Calculated properties

Task: estimate the PBEsol (partly with r2SCAN force constants) + T-matrix and Boltzmann transport result for the point defect Er_Ga in wurtzite GaN [P63mc] (neutral charge state, defect density 1×10²⁰ cm⁻³) (remark: the same calculation in r2SCAN missed its lab check; from a small supercell, whose images affect the defect strongly).
Answer: avg. phonon-defect relaxation rate 1/τ_def (f = 1 THz) 0.32 ns⁻¹, avg. phonon-defect relaxation rate 1/τ_def (f = 1.5 THz) 2.5 ns⁻¹, avg. phonon-defect relaxation rate 1/τ_def (f = 2 THz) 20 ns⁻¹, avg. phonon-defect relaxation rate 1/τ_def (f = 3 THz) 190 ns⁻¹, avg. phonon-defect relaxation rate 1/τ_def (f = 4 THz) 54 ns⁻¹ and avg. phonon-defect relaxation rate 1/τ_def (f = 6 THz) 36 ns⁻¹